Simulation summary

| formula | system | theory | remark | IIR per cell (E ⊥ surface) [km/mol] |
|---|---|---|---|---|
| hydroxylated α-cristobalite SiO2(101) (single silanols, 4.9 OH/nm²) | band of the bend of OH bonded to Si (the 3rd highest in wavenumber of 3 such; one mode per cell) at the reacting site before the step Ge-O-H* + Hf(NMe2)4 → Ge-O-Hf(NMe2)3* + HNMe2 (earlier: GeCl4 binds at O-H and loses Cl as HCl, then H2O replaces the grafted group's Cl with OH, releasing HCl (three times)), slab model with a cell area of 1.6 nm² | PBEsol | not checked against measurements | 88 |
| H-saturated Si(100)-2×1 (two H per dimer, one on each Si) | band of the C-H stretch of CH2 bonded to C and N (the 3rd highest in wavenumber of 4 such; one mode per cell) at the reacting site after the step Si-H* + Hf(NEt2)4 → Si-Hf(NEt2)3* + HNEt2, slab model with a cell area of 1.2 nm² | rev-vdW-DF2 | not checked against measurements; the product may have lower forms | 1.8 |
| (10-10)-oriented β-Si3N4 with 4.5 NH2 and 4.5 NH surface species per nm² | band of the wag of NH2 bonded to Si (mixed with the motion of the slab's own bonds; 6 modes per cell), slab model with a cell area of 1.3 nm² | rev-vdW-DF2 | not checked against measurements; less sure, as it couples to atoms that were held | 180 |